Task: estimate the HSE06 on r2SCAN+rVV10 geometries result for HfO2:Ce (Pca2₁, Ce on 6.25% of cation sites) (polar-phase (111) in-plane lattice, ε_∥ = +2%, this phase in its lowest-energy epitaxial orientation, single quasirandom Hf30Ce2O64 supercell) (remark: not checked against measurements).
Answer: calculated energy band gap (counting any defect levels) 3.92 eV

Q: What does r2SCAN+rVV10 give for the 180° domain boundary on (21-30) in wurtzite BN (IDB* inversion domain boundary, kinks every 2½ unit cells, wall step by motion of these kinks) (remark: not checked against measurements; small changes of the gap are unreliable)?
A: The calculated energy band gap (of a single domain, on the supercell's k-mesh) is 5.74 eV, the calculated energy band gap (with the walls, on the supercell's k-mesh) is 5.78 eV, the VBM shift relative to a single domain is -0.01 eV and the ΔE_CBM (vs. single domain) is 0.02 eV.

Q: What does DFT-HSE06 give for polar orthorhombic (Pca21) Hf0.25Zr0.75O2 with Sr on 3.12% of the cation sites and compensating vacancies on 1.56% of the O sites (stress-free, one quasi-random Zr24Hf7SrO63 cell) (remark: not checked against measurements)?
A: The calculated energy band gap (counting any defect levels) is 5.14 eV.

Q: What does r2SCAN+rVV10 give for wurtzite Ga0.75Sc0.25N with O on 12.5% of the anion sites and compensating vacancies on 4.17% of the cation sites (stress-free, one quasi-random Ga34Sc12N42O6 cell) (remark: the same calculation in HSE06 missed its lab check)?
A: The calculated energy band gap (counting any defect levels) is 2.49 eV.

Q: What does r2SCAN+rVV10 give for Pca2_1 HfO2:Mo with 6.25% Mo and 3.12% charge-compensating vacancies, both on the cation sublattice (σ = 0, single SQS configuration, Hf29Mo2O64) (remark: not checked against measurements)?
A: The calculated energy band gap (counting any defect levels) is 2.04 eV.

Q: What does DD-PBE0 on r2SCAN+rVV10 geometries give for Sr3Sn2O7 (space group Cmc21)?
A: The calculated energy band gap is 4.86 eV.

Task: estimate the HSE06 on r2SCAN+rVV10 geometries result for monoclinic (P21/c) Hf0.5Zr0.5O2 with Ge on 6.25% of the cation sites (clamped to the polar phase's (111) plane at +3% biaxial strain, in its own lowest orientation, one quasi-random Hf15Zr15Ge2O64 cell) (remark: not checked against measurements).
Answer: calculated energy band gap (counting any defect levels) 5.18 eV

Task: estimate the DFT-r2SCAN result for polar orthorhombic (Pca21) HfO2 (clamped to the polar phase's (011) plane at -2% biaxial strain, in its own lowest orientation) (remark: not checked against measurements).
Answer: calculated energy band gap 4.98 eV